First-principles data

HSE03 run on CuI, two-dimensional crystal finished: computed band gap = 3.10 eV
DFT-r2SCAN run on SrPt2 (Fd-3m) finished: computed band gap = 0.00 eV [experimental value: band gap 0 eV (C15, a metal, no gap)]